According to DFT (PBEsol), CaSr3S4 (P4/mmm) has a computed Eg (direct) of 2.241 eV. At the PET-MAD-S 1.6+D3(BJ) (machine-learned potential) level, ScAl4N5 (I-4m2) shows a mean atomic volume of 11.1 Å^3/atom. At the hybrid DFT (HSE06) level, ordered Cs0.25K0.75H (I4/mmm) (at 1.5 GPa) shows a computed band-gap energy of 3.42 eV. At the HISS level, MoTiN2 (Amm2) shows a near-Fermi-level density of states (DOS, window half-width ≈ 0.2 eV) of 0.087 states/eV per atom. According to TPSS, InY3O (Pm-3m) has a near-Fermi-level density of states (DOS, window half-width ≈ 0.4 eV) of 0.626 states/eV per atom. According to DFT (r2SCAN), SnInCu (R-3m) has a phonon-limited basal-plane resistivity at 300 K of 8.616 micro-ohm cm, a ρph(300 K) along c of 8.088 micro-ohm cm, a total EPC strength λ of 0.400 and a 300 K electron mean free path of 13.79 nm. According to PET-MAD-S 1.6 (machine-learned potential), BiFrBr6 (R-3) has a mean atomic volume of 35.5 Å^3/atom. At the TASK level, InGaK2O4 (P2/m) shows an average electron effective mass of 0.41 m₀. At the BLYP level, zincblende BP (-2% uniaxial strain along [110]) shows a lowest ω_opt(Γ) (< 0 if imaginary) of 774.9 cm^-1, an average high-frequency dielectric constant of 8.807 and a directionally averaged long-wavelength refractive index of 2.968. Experiment gives unstrained BP (zincblende, F-43m) an electronic permittivity of 8.6 and a refractive index of 3.1 (300 K). According to DFT (PBEsol), La2Ag2SbP (P-6m2) has a θD from elastic constants of 259.5 K. At the DD-PBE0 level, CsAlF4 (P4/mmm) (on the lattice of RbAlF4) shows a computed Eg (direct) of 13.04 eV. According to r2SCAN+SOC, Ni2NbSi2 (I4/mmm) has a near-Fermi-level density of states (DOS, window half-width ≈ 0.2 eV) of 0.531 states/eV per atom.